1. gallium monoxide (P63mc): GGA-PBEsol density of states within about 0.2 eV of the Fermi level 0.356 states/eV per atom, mean Fermi velocity 5.348 10⁵ m/s, energy relative to the Immm structure 512.2 meV/atom
2. Sn3CdO4 (Amm2), (001) in-plane biaxial strain of +2%: rVV10 energy relative to the unstrained cell 5.073 meV/atom, mean in-plane stress, positive in tension 2.135 GPa
3. Ir2CaSiP (I4mm): LDA energy of formation -1.0 eV per atom
4. W3Ti (P4/mmm): HISS volume 16 Å³ per atom
5. zinc-blende magnesium selenide, (001) in-plane biaxial strain of +1.5%: r²SCAN density 3.234 g/cm³, mean distance to the nearest neighbour 2.583 Å, shortest distance from Se to its first shell of neighbours 2.583 Å, longest distance from Se to its first shell of neighbours 2.583 Å, strain normal to the (001) plane -2.115 % [observed: unstrained MgSe (rock salt, Fm-3m): density = 4.21 g/cm³]
6. HfSi3CGe3 (R3m): GGA-PBEsol energy of formation 0.0 eV per atom
7. Ti2GeC (R3m): r²SCAN volume 13 Å³ per atom
8. PtPdNi2Si2 (P3m1): SCAN density of states within about 0.2 eV of the Fermi level 0.358 states/eV per atom
9. Zn2AuSrGe (I4mm), keeping the CaAuZn2Ge lattice: GGA-PBEsol resistivity times mean free path, ρλ (along c) 12.07 10⁻¹⁶ Ω m²
10. Al2B3N5 (I-4m2): HSE06+BSE binding energy of the lowest direct exciton 0.330 eV, refractive index at 589 nm with excitons 2.109
11. TlLiK2Cl6 (Fm-3m): GGA-PBEsol calculated band gap 1.6 eV
12. AgCuGe4P6 (Cm): HSEsol (remark: doubtful) calculated band gap 0.3 eV
13. Sc2S3 (Pnma): vdW-DF3-opt2 volume 18 Å³ per atom
14. B5Bi2As2Sb (R3m), (0001) in-plane biaxial strain of -1%: GGA-PBEsol lowest optical phonon at the zone centre (negative if imaginary) 49.68 cm⁻¹
15. MgSrSb (I4/mmm): GGA-PBEsol (remark: without LO-TO splitting) top optical phonon 226 cm⁻¹
16. BaSn2O3 (C2/c): GGA-PBEsol bulk modulus 44 GPa
17. CuAu-ordered Ga0.5Al0.5As, pressurized to 8 GPa: r²SCAN (remark: without LO-TO splitting) top optical phonon 412 cm⁻¹
18. ordered Ga0.625Al0.375N (P3m1): evGW0@PBEsol calculated smallest direct gap 3.975 eV
19. SnMoVTiS8 (P2/m): r²SCAN+rVV10 (remark: doubtful: it includes the strain energy of another functional's geometry) energy of formation -0.9 eV per atom
20. Sr3SSe2 (P-3m1), pressurized to 0.5 GPa: GGA-PBEsol (remark: without LO-TO splitting) top optical phonon 234 cm⁻¹
21. ZnAgTi2 (I4/mmm): GGA-PBEsol calculated band gap 0.0 eV
22. Sn2ZrSe6 (C2/m): vdW-DF2 volume 30 Å³ per atom
23. ZnCuSr2 (R3m), [11-20] axis strained by +3.6%, remaining dimensions unchanged: r²SCAN+SOC density of states within about 0.2 eV of the Fermi level 0.683 states/eV per atom, mean Fermi velocity 5.151 10⁵ m/s
24. 1T-platinum disulfide, (10-10) in-plane biaxial strain of +1.5%: HSE06+D3 lattice constant c 5.249 Å, density 7.529 g/cm³, mean distance to the nearest neighbour 2.368 Å, shortest distance from S to its first shell of neighbours 2.368 Å, longest distance from S to its first shell of neighbours 2.379 Å [observed: unstrained PtS2 (CdI2 type, P-3m1): c = 5.019 Å; unstrained PtS2 (hexagonal, P-3m1): density = 7.85 g/cm³ (298 K)]